Computed values

According to Boltzmann equation in r2SCAN, with Li's mass set to 1, Li4Ca2MgSi2N6 (space group C2/m) (temperature: 300, mass of: Li, mass: 1.0) has an average lattice thermal conductivity at 300 K (BTE, r2SCAN) with the atomic mass of one element changed of 11.93 W/(m·K), a lattice thermal conductivity along the most conductive direction at 300 K (BTE, r2SCAN, atomic mass of one element changed) of 16.35 W/(m·K), a lowest directional κL at 300 K (r2SCAN, phonon BTE, mass of one element altered) of 9.03 W/(m·K), a r2SCAN-BTE phonon thermal conductivity anisotropy factor (highest/lowest direction) at 300 K after changing the atomic mass of one element of 1.81, an isotopically pure average lattice thermal conductivity at 300 K (r2SCAN, BTE, one element's mass changed) of 12.20 W/(m·K) and an average frequency-normalised phonon broadening at 300 K from Boltzmann transport in r2SCAN with a modified mass for one element of 1.50 %. According to DFT-HSE06, hexagonal In2P2Sr (space group P63/mmc) has an optical dielectric constant of 9.64, a frequency of the lowest-lying optic mode at the zone centre of 38 1/cm and a max. Gamma-point phonon frequency (incl. LO/TO splitting) of 319 1/cm.